hybrid DFT (HSE06) run on an O vacancy with added 2 F near the interface of amorphous HfO2 on amorphous In2O3, 2.4 Å into the amorphous In2O3 from interface 1 (remark: one site in one model; a lower structure may be missing; not checked against measurements) finished: binding energy of 2 F atoms relative to separate interstitials 5.8 Å into amorphous In₂O₃ (positive if bound), Fermi level at the amorphous In₂O₃ valence-band edge = -3.76 eV, energy gained by binding 2 separate interstitial F atoms from 5.8 Å into a-In₂O₃ (positive if bound), E_F at the middle of the a-In₂O₃ band gap = 0.32 eV, binding energy, positive = bound, referenced to 2 separate F interstitial atoms 5.8 Å into the amorphous In₂O₃, at E_F = E_C(a-In₂O₃) = 1.54 eV